| crystal | symmetry | system | method | remark | defect formation energy [eV] |
|---|---|---|---|---|---|
| Hf5CN4 | R-3m | neutral B interstitial, 30-atom cell, from the pure elements | LDA | doubtful: it includes the strain energy of another functional's geometry | 3.25 |
| C15 HfZn₂ | Fd-3m | neutral Zn vacancy (V_Zn), supercell of 24 atoms, under zinc-rich conditions | r2SCAN | - | 1.93 |
| Hg₂ZnTe₃ | P1 | neutral Hg vacancy (V_Hg) (site 4 of 4), 24-atom cell, μi = μi(pure element) | r2SCAN | - | 1.52 |
| anti-CdI2-type Ag₂O | - | neutral Ag vacancy (V_Ag), supercell of 27 atoms, under oxygen-rich conditions | r2SCAN | - | 1.47 |
| Zr2Ti3N5 | R-3m | neutral Ti vacancy (site 1 of 2), 40-atom cell, from the pure elements | PBEsol | - | 4.09 |
| HgZnS₂ | R3m | neutral S vacancy (V_S) (next to 4 Zn), 32-atom cell, μi = μi(pure element) | PBE | doubtful | 3.28 |
| epsilon-FeSi-type NiSi | - | neutral Ni vacancy (V_Ni), supercell of 32 atoms, under silicon-rich conditions | RPBE | doubtful: it includes the strain energy of another functional's geometry | 0.29 |
| TaNbAsP | Imm2 | neutral As vacancy (V_As), 36-atom cell, μi = μi(pure element) | PBE | doubtful: it includes the strain energy of another functional's geometry | 3.50 |
| La8Te | P-62m | neutral La vacancy (13-fold site), 27-atom cell, Te-rich | PBE | doubtful: it includes the strain energy of another functional's geometry | 0.73 |
| MgZnSi₂N₄ | Pc | neutral Si vacancy (V_Si) (site 1 of 2), 32-atom cell, μi = μi(pure element) | r2SCAN+D3(BJ)-ATM | - | 11.52 |
| Hf₃Nb₂CN₄ | R-3m | neutral Nb-on-Hf antisite defect (Nb_Hf) (site 2 of 2), 40-atom cell, μi = μi(pure element) | r2SCAN | doubtful: it includes the strain energy of another functional's geometry | 1.29 |
| GeSi₂N₄ | Pm | neutral N vacancy (V_N) (site 8 of 8), 28-atom cell, μi = μi(pure element) | PBE | - | 3.08 |
| WMo | Cmmm | neutral Mo vacancy (V_Mo), supercell of 32 atoms, under molybdenum-rich conditions | SevenNet-0 (machine-learned potential) | - | 2.71 |
| GeSi5 | Imm2 | neutral Si-on-Ge antisite, 30-atom cell, Si-rich | PBEsol | - | 0.01 |
| SnSi₇ | P-43m | neutral Si-on-Sn antisite defect (Si_Sn), supercell of 64 atoms, under tin-rich conditions | PBEsol | - | -0.64 |
| Hf2TiN3 | C2/m | neutral Hf-on-Ti antisite, 36-atom cell, from the pure elements | PET-MAD-S 1.6 (machine-learned potential) | - | 0.14 |
| Sn₂PbSeTe₂ | P3m1 | neutral Sn vacancy (V_Sn) (next to 6 Te), 24-atom cell, μi = μi(pure element) | PET-OMAD-S (machine-learned potential) | - | 1.01 |
| CuCrS₂ | R3m | neutral Cu-on-Cr antisite defect (Cu_Cr), 28-atom cell, μi = μi(pure element) | PBEsol | - | 1.34 |
| Mg₂CdHgTe₄ | P1 | neutral Hg vacancy (V_Hg), 32-atom cell, μi = μi(pure element) | PBE+D3(BJ) | doubtful: it includes the strain energy of another functional's geometry | 2.13 |
| rocksalt InN | Fm-3m | neutral In vacancy (V_In), supercell of 32 atoms, under indium-rich conditions | PBE | - | 3.55 |
| Zr2GeSiO8 | P-4m2 | neutral Ge-on-Zr antisite, 24-atom cell, from the pure elements | MACE-MPA-0 (machine-learned potential) | - | 5.36 |
| InGa₄N₅ | I-4 | neutral Ga self-interstitial (Gaᵢ), 30-atom cell, μi = μi(pure element) | PBEsol | - | 6.91 |
| Sn2GeSi5 | Cm | neutral Sn vacancy (site 3 of 4), 48-atom cell, from the pure elements | r2SCAN | doubtful: it includes the strain energy of another functional's geometry | 2.88 |
| InScZnO4 | R3m | neutral In-on-Zn antisite, 49-atom cell, from the pure elements | PBEsol | - | 0.60 |